## yttrium indium aluminum nitride YInAl2N4 [No. 82], under biaxial strain of +3% in the (001) plane
r2SCAN meta-GGA results
remark: without LO-TO splitting
highest Γ-point phonon frequency: 685 cm⁻¹

## Ag1 In1 S1 Te1 [No. 24]
GW (G₀W₀@HSE06) results
theoretical bandgap energy: 1.3 eV

## gold silicide Au7Si [No. 225]
GGA-PBEsol results
E_f: 0.1 eV/atom

## WV2 intermetallic [No. 227], at the lattice parameters of TaV2
LAK results
electronic density of states near the Fermi level (within about 0.2 eV): 0.496 states/eV per atom

## Ga4PAs2Sb [I-4], -3% uniaxial strain along [110], other dimensions held
r2SCAN meta-GGA results
minimum optical phonon frequency ω_min at the Γ point (imaginary modes negative): 76.33 cm⁻¹

## Ba2 F2 Te2 Zn1 [No. 115]
GGA-PBEsol results
minimum optical phonon frequency ω_min at the Γ point (imaginary modes negative): 60.19 cm⁻¹

## ordered Pb2ZnS1.5Se1.5 [No. 156]
r2SCAN meta-GGA results
average high-frequency dielectric constant: 6.944
isotropically averaged refractive index n(λ → ∞): 2.635

## Al1 Be1 In1 S2 Se2 [No. 5]
r2SCAN meta-GGA results
static relative permittivity: 9

## In2 O1 Si1 [No. 166]
GGA-PBEsol results
remark: without LO-TO splitting
highest Γ-point phonon frequency: 484 cm⁻¹

## scandium indium nitride Sc2InN3 [No. 164]
r2SCAN meta-GGA results
remark: without LO-TO splitting
highest Γ-point phonon frequency: 632 cm⁻¹

## As1 Cs2 N1 O6 [No. 25]
DFT-LDA results
average high-frequency dielectric constant: 2.696
isotropically averaged refractive index n(λ → ∞): 1.642

## KTlS2 [P-6m2]
SCAN results
remark: doubtful: it includes the strain energy of another functional's geometry
E_f: -0.7 eV/atom

## Ag1 As1 Si1 [No. 160]
GGA-PBEsol results
theoretical smallest direct gap: 1.135 eV

## Ca1 H1 I1 O1 [No. 186], at 1.5 GPa
r2SCAN meta-GGA results
remark: without LO-TO splitting
highest Γ-point phonon frequency: 3698 cm⁻¹

## ordered Hf0.5Zr0.5O2 [No. 119], at 2.5 GPa
GGA-PBEsol results
minimum optical phonon frequency ω_min at the Γ point (imaginary modes negative): 124.2 cm⁻¹
Tr(κ_L)/3 at 300 K: 12.81 W m⁻¹ K⁻¹
κ_lat ⊥ c at 300 K: 16.12 W m⁻¹ K⁻¹
c-axis phonon thermal conductivity κ_ph at T = 300 K: 6.188 W m⁻¹ K⁻¹
isotopically pure lattice thermal conductivity κ_pure at 300 K, averaged over x, y and z: 12.89 W m⁻¹ K⁻¹

## In2AlGaB2N6 [P1]
r2SCAN meta-GGA results
first-shell Al bond distance (max.): 1.964 Å